Computed values

| Formula | Symmetry | System | Theory | Remark | Substitution energy E<sub>sub</sub> [eV] |
|---|---|---|---|---|---|
| HfIrPtNi | Pmmm | iron dopant on a platinum site (Fe<sub>Pt</sub>), 1 in 8 | r²SCAN | - | 1.43 |
| Zn<sub>2</sub>Sn<sub>2</sub>PAs<sub>3</sub> | C2 | silicon dopant on a phosphorus site (Si<sub>P</sub>), 1 in 4 | PET-MAD-S 1.6+D3(BJ) (machine-learned potential) | - | 1.36 |
| HgZn<sub>5</sub>Te<sub>6</sub> | R3 | bromine dopant on a tellurium site (Br<sub>Te</sub>) (site 2 of 4), 1 in 12 | GGA-PBEsol | doubtful | 0.76 |
| SrPtGa<sub>3</sub> | C2/c | silicon dopant on a gallium site (Si<sub>Ga</sub>) (5-fold site), 1 in 18 | r2SCAN+D3(BJ) | - | -0.06 |
| β-ZrSi | Cmcm | manganese dopant on a silicon site (Mn<sub>Si</sub>), 1 in 12 | HSE | - | 2.19 |
| GeC | P3m1 | gallium dopant on a germanium site (Ga<sub>Ge</sub>) (site 5 of 5), 1 in 15 | GGA-PBEsol | - | 1.10 |
| Sc<sub>2</sub>Ir<sub>3</sub>Rh<sub>3</sub>B<sub>4</sub> | P2/m | palladium dopant on a rhodium site (Pd<sub>Rh</sub>) (site 1 of 3), 1 in 6 | r2SCAN+SOC | doubtful: it includes the strain energy of another functional's geometry | 0.63 |
| Rb3OI | Pm-3m | Br substituting for I, 1 in 7 | MS0 | doubtful: it includes the strain energy of another functional's geometry | -0.30 |
| Nb<sub>3</sub>MoAl<sub>2</sub>C<sub>2</sub> | P3m1 | chromium dopant on a niobium site (Cr<sub>Nb</sub>) (site 1 of 3), 1 in 12 | rev-vdW-DF2 | doubtful: it includes the strain energy of another functional's geometry | 1.19 |
| Hf5Sn4 | P63/mcm | Sb substituting for Sn (8-fold site), 1 in 16 | GGA-PBEsol | - | -0.31 |
| Hf2TiNbSi8 | Pm | Ta substituting for Hf (site 1 of 2), 1 in 4 | r2SCAN+SOC | doubtful: it includes the strain energy of another functional's geometry | 0.94 |
| rock-salt InAs | Fm-3m | Nb substituting for In, 1 in 16 | PET-OMAD-S (machine-learned potential) | - | -0.38 |
| Ta7Mo | C2/m | Nb substituting for Ta (next to 8 Ta), 1 in 28 | rev-vdW-DF2 | doubtful: it includes the strain energy of another functional's geometry | 0.00 |
| L12 Pt<sub>3</sub>Sn | Pm-3m | cadmium dopant on a platinum site (Cd<sub>Pt</sub>), 1 in 24 | HSE | - | 0.53 |
| Ti<sub>4</sub>Ga<sub>2</sub>CN | P-3m1 | vanadium dopant on a titanium site (next to 3 C), 1 in 16 | rMS-RPBEl | doubtful: it includes the strain energy of another functional's geometry | 0.46 |
| Sc<sub>2</sub>FeCo<sub>3</sub> | R-3m | gold dopant on an iron site (Au<sub>Fe</sub>), 1 in 4 | HSE | doubtful: it includes the strain energy of another functional's geometry | -0.22 |